DFT results

Compound	System	Functional	Remark	Mean electronic dielectric constant
orthorhombic Pca2_1 ZrO2 with Gd and Ce on 6.25% and 3.12% of the cation sites and compensating V_O on 1.56% of the O sites	stress-free, one quasi-random Zr29Gd2CeO63 cell	DFT (r2SCAN)	not checked against measurements	5.03
monoclinic ZrO2, space group P21/c, with Gd on 6.25% and Ta on 6.25% of cation sites	stress-free, one quasi-random Zr28Gd2Ta2O64 cell	hybrid DFT (HSE06)	not checked against measurements	4.52
lanthanum and aluminum co-doped monoclinic ZrO2 (P21/c) on 6.25% and 6.25% of cation sites respectively, with 3.12% of O sites vacant for charge compensation	stress-free, one quasi-random Zr28La2Al2O62 cell	hybrid DFT (HSE06)	not checked against measurements	4.38
monoclinic ZrO2, space group P21/c	stress-free	DFT (PBEsol)	not checked against measurements	5.31
polar orthorhombic (Pca21) ZrO2 with Pb on 3.12% of the cation sites and compensating vacancies on 1.56% of the O sites	stress-free, one quasi-random Zr31PbO63 cell	DFT (r2SCAN)	not checked against measurements	5.09
monoclinic ZrO2 (P21/c) alloyed with Ti at 37.5% of the metal sites	stress-free, one quasi-random Zr20Ti12O64 cell	hybrid DFT (HSE06)	not checked against measurements	4.94
cation–anion co-doped tetragonal HfO2 (P42/nmc) with V on 3.12% of cation sites and N on 1.56% of anion sites	stress-free, one quasi-random Hf31VO63N cell	hybrid DFT (HSE06)	not checked against measurements; the tetragonal cell is distorted, and is tetragonal only on average	4.48
monoclinic (P21/c) ZrO2 with Zn on 9.38% of the cation sites and compensating vacancies on 4.69% of the O sites	stress-free, one quasi-random Zr29Zn3O61 cell	DFT (r2SCAN)	not checked against measurements	4.72